DFT results

Formula & Method & Remark & Cahill-Pohl minimum thermal conductivity at 300 K [W/(m K)] & Cahill-Pohl minimum thermal conductivity at high temperature [W/(m K)] & Longitudinal speed of sound [km/s] & Transverse speed of sound [km/s] \\
\hline
amorphous Zn64In36 oxide & r²SCAN+rVV10 & a learned potential made the glass & 0.90 & 1.0 & 4.99 & 2.42 \\
a-Al0.61Hf0.39O1.7 & r²SCAN+rVV10 & a learned potential made the glass & 1.1 & 1.3 & 5.92 & 3.15 \\
amorphous Ge26As15Se59 & r²SCAN+rVV10 & a learned potential made the glass; its conductivities tend to be high & 0.27 & 0.28 & 2.29 & 1.25 \\
amorphous In73Ga27 oxide & r²SCAN+rVV10 & a learned potential made the glass & 0.88 & 0.97 & 4.81 & 2.45 \\
a-Te0.37Ge0.36Si0.27 & r²SCAN+rVV10 & a learned potential made the glass; its conductivities tend to be high & 0.41 & 0.43 & 3.32 & 1.89 \\
a-S0.58Ge0.42 & r²SCAN+rVV10 & a learned potential made the glass; its conductivities tend to be high & 0.42 & 0.43 & 3.12 & 1.78 \\
a-Ti0.59Ba0.41O1.59 & r²SCAN+rVV10 & a learned potential made the glass & 0.76 & 0.82 & 4.56 & 2.28 \\
a-Se0.47Te0.34As0.19 & r²SCAN+rVV10 & a learned potential made the glass; its conductivities tend to be high & 0.24 & 0.24 & 2.08 & 1.11 \\